Within hybrid DFT (HSE06), Ta3Ag in P4/mmm is found to have a density of states within about 0.4 eV of the Fermi level of 0.702 states/eV per atom.
Within DFT (r2SCAN), Pt4CuAuIn2 in #123 (1 + 1 superlattice) is found to have a density of states within about 0.4 eV of the Fermi level of 0.260 states/eV per atom.
Within DFT (r2SCAN), SnSi2Ge2C in #6 (1 + 1 superlattice) (remark: doubtful: differences from other cells or methods may come from unequal k-meshes, smearings or other settings) is found to have a density of states within about 0.4 eV of the Fermi level of 0.104 states/eV per atom.
Within vdW-DF3-opt1, 3R-NbS2 in R3m is found to have a density of states within about 0.4 eV of the Fermi level of 0.717 states/eV per atom.
Within DFT (r2SCAN), BaCoRhP2 in #119 is found to have a density of states within about 0.4 eV of the Fermi level of 0.708 states/eV per atom.
Within HISS, TaCoMo in #115 (2 + 2 superlattice) is found to have a density of states within about 0.4 eV of the Fermi level of 0.668 states/eV per atom.
Heusler MnCo2Ge was studied in MGGAC, where its density of states within about 0.4 eV of the Fermi level equals 0.367 states/eV per atom, its spin polarisation near the Fermi level equals 55.07 % and its largest spin moment on one atom equals 3.319 μB. When MnCo2Ge (Fm-3m) is measured, the ordered moment is 3.6 μB (L21, for Mn).
BaPdAgSb2 in #129 was studied in DFT-PBEsol, where its density of states within about 0.4 eV of the Fermi level equals 0.342 states/eV per atom.